DFT results

* heavily germanium-doped SnO$_{2}$ (P42/mnm) with 2.08% tin-site substitution (5.7×10²⁰ cm⁻³), periodic dopants in charge state q = 0, undoped lattice parameters from r2SCAN, w/o SOC: TASK on r2SCAN geometries (remark: not checked against measurements) number of free carriers per dopant atom in the host bands 0.00
* Si2 Ti1 (space group No. 63), vacant silicon site (Vac$_{\mathrm{Si}}$): RPBE (remark: the same calculation in r2SCAN missed its lab check on diffusion in compounds) migration barrier along the a axis 0.80 eV, total activation enthalpy of diffusion along [100], ΔH$_{f}$ + ΔH$_{m}$, at stoichiometry and 300 °C 1.60 eV, a-direction migration barrier E$_{m}$ (reference: lowest metastable intermediate on the path) 0.52 eV, migration barrier along b 1.61 eV, total diffusion barrier along the b axis including defect formation, at stoichiometry and 300 °C 2.42 eV, migration barrier along c 0.26 eV
* In atom adsorbed on free-standing graphene containing a divacancy with 4 O-for-C substitutions around its edge, adsorbed state, relaxed: r2SCAN+rVV10 (remark: the spin state depends on the k-mesh) Hirshfeld spin moment of In 0.00 Bohr magnetons, net magnetic moment (spin) 0 Bohr magnetons
* Ti-substituted Pca2₁ Hf$_{0.5}$Zr$_{0.5}$O$_{2}$, 6.25% of cation sites, (111) film with ε$_{xx}$ = ε$_{yy}$ = 0% in the film plane, one quasirandom Hf$_{15}$Zr$_{15}$Ti$_{2}$O$_{64}$ supercell, monodomain, index 1 for the long axis, index 3 for the polarization direction relative to fluorite: r2SCAN+rVV10 piezoelectric tensor component e33 at fixed internal coordinates 0.65 C m⁻², ion-relaxation contribution to e33 -2.48 C m⁻², clamped-ion elastic stiffness C33 440 GPa
* outward H diffusion at Al$_{3}$Sc(111) (Al/Sc termination), the most weakly bound atom of an adsorbed layer of 10.3 H atoms/nm² (9 per cell), with the others left on the surface, from its most stable site up to 2.15 Å deep to that on the surface, no tunneling: rev-vdW-DF2 + harmonic transition-state theory (remark: not checked against measurements; the saddle leads to a state with another adatom moved) log10 of the rate coefficient in 1/s at 200 °C 8.7, log10 of the rate coefficient in 1/s at 300 °C 9.5, log10 of the rate coefficient in 1/s at 400 °C 10.1
* EtOH adsorbed on bare TiN(111), ending in Ti, coverage 1.08 per nm², reacted: split into C2H5O (on Ti) and H (on Ti), 1 O-H bond opened: r2SCAN+rVV10 (remark: this method missed its lab check; the slab's magnetism is unchecked; the slab's magnetism is probably much exaggerated; other products may be lower) adsorption energy with surface reaction, referenced to the gas-phase molecule (exothermic negative) -4.39 eV
* CH$_{2}$F$_{2}$ adsorbed on the bare (111) facet of Cu, intact molecule, surface coverage 1.14 nm^-2: r2SCAN+rVV10 q$_{ads}$ (Bader, net) -0.05 e, work function change upon adsorption -0.56 eV
* Sn-O bond breaking by acid hydrolysis (H$_{3}$O⁺, aqueous) in the Sn(OH)$_{2}$F-OSn(OH)$_{3}$ cluster model of SnO$_{2}$, 1 M etchant, +3 explicit H2O, hydrolytic cleavage: ωB97M-V/SMD//B3LYP-D4 (remark: this method missed its lab check; includes the metal's uptake of water; the metal may hold too few waters; forms with a further bridge, which can be much lower, were left out) Gibbs free energy of the reactant complex relative to the separated reactants at 25 °C -89.9 kJ mol⁻¹, free energy barrier to Sn–O bond breaking measured from the isolated reactants at 25 °C -44.4 kJ mol⁻¹, relative free energy of the product complex (PC) at 25 °C, with the sum of the isolated reactants set to zero -78.6 kJ mol⁻¹
* α-quartz SiO$_{2}$ (space group No. 154), iridium-on-silicon substitution (Ir$_{\mathrm{Si}}$), charge -3, spin 1, about C1 symmetry, nucleus: Si with 4 O at 1.56 to 1.65 Å, 3.36 Å from the atom with the most spin: HSE06 (remark: the ground state is unsure; the isotropic part lacks core polarization) ²⁹Si HFC A$_{xx}$ (principal value of smallest magnitude) -3.66 MHz, ²⁹Si hyperfine parameter A$_{2}$ (principal values ordered by magnitude) -4.49 MHz, silicon-29 hyperfine interaction along the principal axis of strongest coupling -7.01 MHz
* an extra K atom in amorphous WO3, charge +1, mean over cells: HSE06 on r2SCAN geometries (remark: not checked against measurements; a learned potential made the glass) barrier for 10 Å migration out of its deepest site 0.69 eV
* the gas-phase reaction Zr(N(CH3)2)4 → Zr(CH3NCH2)(N(CH3)2)2 + HN(CH3)2: RPBE//PBE0-D3(BJ) (remark: not checked against measurements) Δ$_{r}$H(298 K) 179.4 kJ mol⁻¹
* c-Si, substitutional gallium (Ga$_{\mathrm{Si}}$), lowest formation energy configuration for each q: DD-r2SCAN diagonal component of the isotropic elastic dipole tensor, P$_{11}$ = P$_{22}$ = P$_{33}$ (charge state -1, E$_{F}$ at VBM, positive for lattice expansion) 1.7 eV
* interstitial hydrogen in amorphous indium gallium oxide (In:Ga = 1:2), charge state -1, H forms a hydroxyl on an O with two Ga neighbours (1.94, 2.04 Å) and one In (2.46 Å), nearest other O 2.06 Å from H: r2SCAN (remark: a learned potential made the glass; this method's wavenumbers just missed their lab check) harmonic O-H stretching frequency 3463 cm-1, O-H bond length 0.982 angstrom, net charge on H by Bader partitioning 0.64 e
* gas-phase dissociative ionization e⁻ + InMe2(iBu) → InMe(iBu)⁺ + CH3 + 2 e⁻: ωB97M-V//ωB97X-D3(BJ) (remark: not checked against measurements) minimum energy thermochemically required for the reaction at 0 K 8.30 eV
* 3C-SiC (F-43m) at a substitutional P doping level of 7.6×10²⁰/cm³ (1.56% of Si sites), periodic dopants in charge state q = 0, undoped lattice parameters from r2SCAN, w/o SOC: r2SCAN (remark: the same calculation in HSE06 missed its lab check) theoretical Δ(E$_{C}$ − E$_{V}$) on doping for the host-like band edges -0.015 eV
* gas-phase reaction Ti(NMe2)2 → Ti(NMe2) + NMe2: ωB97M(2)//PBE0-D3(BJ) (remark: not checked against measurements) bond dissociation energy at 298 K (as an enthalpy) 351.0 kJ mol⁻¹
* formation of the WBr⁺/Cl⁻ ion pair in electron collisions with free WClBr molecules: B2GP-PLYP-D3(BJ)//ωB97X-D3(BJ) (remark: not checked against measurements; a ground state's spin is unsure) minimum energy thermochemically required for the reaction at 0 K 8.79 eV
* gaseous SiHCl2I⁻, doublet, anion of: dichloroiodosilane: ωB97X-D3(BJ) Hirshfeld spin population on the H atom 0.03, lowest Hirshfeld spin population on a single Cl atom 0.05, maximum Hirshfeld spin population on a single Cl atom 0.15, Hirshfeld spin population on the I atom 0.28
* V_O + H near the interface of a-SiO$_{2}$ on a-InGaZnO$_{4}$ (model 2), z = 3.2 Å into amorphous InGaZnO$_{4}$, with z = 0 at interface 1: HSE06 (remark: one site in one model; a nearby site is lower; a lower state of another sort isn't counted; a lower structure may be missing; the passivant doesn't stay bonded at the defect; includes a wider rearrangement of the stack; an unsure charge correction; not checked against measurements) binding energy (positive if bound) relative to interstitial H 5.0 Å into the amorphous InGaZnO$_{4}$, Fermi level at the VBM of amorphous InGaZnO$_{4}$ 1.75 eV
* gas-phase dissociative ionization e⁻ + Mo(NtBu)H2 → Mo(NtBu)H⁺ + H + 2 e⁻: ωB97M-V//ωB97X-D3(BJ) (remark: not checked against measurements) minimum energy thermochemically required for the reaction at 0 K 9.35 eV
* removal of one oxygen atom from an isolated ClOF molecule to leave ClF: ωB97M-V//ωB97X-D3(BJ) (remark: not checked against measurements) D_0 1.67 eV
* dissociation of adsorbed CH$_{3}$NHC into adsorbed CH$_{2}$NHC and an adsorbed H atom on Ni-terminated δ-Ni$_{2}$Si(100) (axes b < a < c): optB88-vdW//rev-vdW-DF2 (remark: not checked against measurements) reaction energy for separately adsorbed reactants and products 0.65 eV
* gas-phase dissociative ionization e⁻ + GeMe2(SiH3) → GeMe2⁺ + SiH3 + 2 e⁻: r2SCAN-D4//ωB97X-D3(BJ) (remark: not checked against measurements) minimum energy thermochemically required for the reaction at 0 K 9.72 eV
* lanthanum-doped wurtzite GaN (25% of cation sites), no applied stress, one quasirandom Ga$_{36}$La$_{12}$N$_{48}$ supercell, single-domain homogeneous reversal by way of the h-BN-type structure: HSE06 on r2SCAN+rVV10 geometries (remark: not checked against measurements) energy barrier to polarisation reversal, ΔE$_{b}$ 370.9 meV per formula unit